First-principles data

* clean NiSi(010) (Pnma setting, b the shortest axis), Cl atom (bonded to B, and to Si of the surface) of intact adsorbed BCl3, adsorbate coverage of 0.89 per nm²: r2SCAN+rVV10 (remark: the thin slab distorts; the surface is metastable, as it has a lower form; at best metastable, as a reacted form is lower) Cl-B bond distance 2.05 Å, adsorbate–substrate bond distance d(Cl–Si) 2.29 Å, vertical position with respect to the top non-H surface atom prior to adsorption 2.0 Å
* SiO2/4H-SiC structure with polar interfaces, C atom (bonded to 1 C at 1.30 Å and 2 Si at 1.83 Å; bonded to the added C; 6.1 Å into the 4H-SiC from the interface at the C face (000-1) of 4H-SiC) at interstitial C (charge +1; spin moment 1 μB; 5.3 Å into the 4H-SiC from the interface at the C face (000-1) of 4H-SiC) in a stack: PBEsol ΔSCF on HSE06 geometries (remark: atoms' shifts narrowly missed their lab check; one small model of the interface) initial-state component of the C 1s CLS vs. the same atom in the defect-free cell 1.46 eV
* GeH4 adsorbed on the clean Ir(111) surface, coverage 0.98 per nm², reacted: split into GeH (on Ir) and 3 × H (on Ir), 3 Ge-H bonds opened: vdW-DF2 (remark: the same calculation in r2SCAN+rVV10 missed its lab check) reaction energy for chemisorption from the gas, with reaction at the surface (negative = exothermic) -1.95 eV
* gaseous TaMe5, name: pentamethyltantalum: ωB97M-V//ωB97X-D3(BJ) Ta 5d component of the MO hosting the attached electron after geometry relaxation of the anion 85 %, H 1s component of the MO hosting the attached electron after geometry relaxation of the anion 10 %, r_rms of the extra electron's orbital in the relaxed anion 1.6 Å